1. Hf$_2$ZrSnSe$_8$ [P3m1]: LDA computed band gap E$_g$ 0.26 eV
2. HgBi$_2$F$_8$ [C2/m]: WC (remark: doubtful: it relaxed to a cell whose proportions differ from the given one's by over 8%) computed band gap E$_g$ 3.46 eV
3. VFeF$_6$ [R$\bar{3}$]: AM05 computed band gap E$_g$ 0.00 eV
4. Mo3Co [Pm-3n]: LDA computed band gap E$_g$ 0.00 eV
5. AgIn$_3$Sb$_2$Te$_2$ [P$\bar{4}$m2], +1% (001) biaxial strain: r2SCAN+SOC computed band gap E$_g$ 0.00 eV
6. InSiS$_3$ [P$\bar{3}$1m], -0.5% (0001) biaxial strain: r2SCAN+D3(BJ) computed band gap E$_g$ 1.72 eV
7. NbWO$_5$ [Amm2]: HISS+SOC computed band gap E$_g$ 0.00 eV
8. Cs2RbKH4 [Cmmm]: OFR2 computed band gap E$_g$ 2.12 eV